First-principles data

Formula & Case & Functional & Remark & Result \\
\hline
V_O–N complex near the a-Al₂O₃/a-InGaZn₄O₇ interface & 0.4 Å into the amorphous Al2O3 from interface 2 & HISS & one site in one model; a metastable level in HSE06; the same calculation in HSE06 missed its lab check & E(+1/0) − EV, with EV of amorphous InGaZn₄O₇ 1.91 eV; E(0/-1) − EV, with EV of amorphous InGaZn₄O₇ 2.17 eV \\
interstitial O near the interface of amorphous HfO2 on amorphous InGaZn4O7 & 3.1 Å into the amorphous InGaZn4O7 from interface 1, bonded to 1 Ga + 1 In + 2 Zn at charge 0, bonded to 1 Ga + 1 In + 2 Zn at charge -2 & TASK & one site in one model; a metastable level in HSE06; the glass itself may hold the carrier; includes a wider rearrangement of the stack; the same calculation in HSE06 missed its lab check & E(0/-1) − EV, with EV of amorphous InGaZn₄O₇ 0.93 eV; E(-1/-2) − EV, with EV of amorphous InGaZn₄O₇ 0.80 eV \\